Calculated properties

Within hybrid DFT (HSE06), interstitial O near the interface of amorphous Hf0.5Zr0.5O2 on amorphous SiO2 (4.0 Å into the amorphous Hf0.5Zr0.5O2 from interface 1, bonded to 3 Hf + 1 O at charge +2, bonded to 1 Hf + 1 Si at charge -2) (remark: one site in one model; a metastable level; the glass itself may hold the carrier; includes a wider rearrangement of the stack; the defect moves or rebonds away from this site; not converged with the cell's size; this method missed its lab check) is found to have a +2/+1 CTL referenced to the VBM of amorphous Hf0.5Zr0.5O2 of 0.76 eV, a thermodynamic transition level (+2/+1), energy below the conduction band minimum of amorphous Hf0.5Zr0.5O2 of 4.55 eV, a +2/+1 CTL referenced to the VBM of amorphous SiO2 of 1.52 eV, a thermodynamic transition level (+2/+1), energy below the conduction band minimum of amorphous SiO2 of 5.96 eV, a +1/0 CTL referenced to the VBM of amorphous Hf0.5Zr0.5O2 of 0.04 eV and a thermodynamic transition level (+1/0), energy below the conduction band minimum of amorphous Hf0.5Zr0.5O2 of 5.27 eV.